First-principles data

Si0.5Ge0.5(100) fully covered by OH–Si–Ge–H dimers, with the adsorbates on alternating sides of the row, etch step (*Ge)2(*GeH)Si(OH) + HF(g) → (*Ge)2(*GeH)SiF + H2O(g) (HF replacing OH), at the Si atom initially bonded to one O (1.66 Å) and three Ge (2.39, 2.39, 2.46 Å), 1.66 Å bond cleaved, 1.22 nm² surface cell / r2SCAN+rVV10 (remark: one random arrangement of the alloy) / Si-F distance at the transition state (a bond that the reaction forms): 2.09 Å / O-H distance at the transition state (a bond that the reaction forms): 1.05 Å / scissile F–H bond length in the transition structure: 1.38 Å / scissile Si–O bond length in the transition structure: 1.86 Å / lower-bound value of the transition structure's imaginary frequency: 379 cm-1
Si(111):H with one H per top Si, etch step (*Si)SiHF2 → *SiF + SiHF(g) (SiHF leaving), 1.15 nm² surface cell / r2SCAN+rVV10 (remark: the saddle covers only part of the step; the saddle may be that of another motion) / interatomic Si-F distance in the activated complex (bond made by the reaction): 1.69 Å / Si-F separation at the saddle point (bond broken in the reaction): 2.07 Å / Si-Si interatomic distance at the saddle point, a bond the reaction breaks: 3.34 Å / lower bound for the TS imaginary mode (magnitude): 35 cm-1
amorphous SiO2 with 4.1 Si-CH3 per nm², etch step (*O)3Si(CH3) + HF(g) + H2O(g) → (*O)3SiF + CH4(g) + H2O(g) (HF replacing CH3, with H2O as the proton's relay), starting geometry around one Si atom: Si-O bonds of 1.62, 1.64 and 1.67 Å, Si-C bond of 1.85 Å, in a cell of 1.45 nm² / r2SCAN+rVV10 (remark: one patch of a glass that a learned potential made; one site of one small amorphous model) / interatomic Si-F distance in the activated complex (bond made by the reaction): 1.76 Å / interatomic O-H distance in the activated complex (bond made by the reaction): 1.01 Å / interatomic C-H distance in the activated complex (bond made by the reaction): 1.46 Å / F-H separation at the saddle point (bond broken in the reaction): 1.61 Å / O-H separation at the saddle point (bond broken in the reaction): 1.17 Å / Si-C separation at the saddle point (bond broken in the reaction): 2.10 Å
β-Si3N4(0001) with surface group densities of 6.0 nm⁻² for NH2 and 6.0 nm⁻² for NH, etch step (*N)2(*NH)Si(SH) + HF(g) + H2O(g) → (*N)2(*NH)SiF + H2O(g) + H2S(g) (HF replacing SH, with H2O as the proton's relay), 1.50 nm² surface cell / r2SCAN+rVV10 / Si-F distance at the transition state (a bond that the reaction forms): 2.00 Å / O-H distance at the transition state (a bond that the reaction forms): 0.98 Å / S-H distance at the transition state (a bond that the reaction forms): 1.35 Å / scissile F–H bond length in the transition structure: 1.69 Å / scissile O–H bond length in the transition structure: 2.19 Å / scissile Si–S bond length in the transition structure: 2.39 Å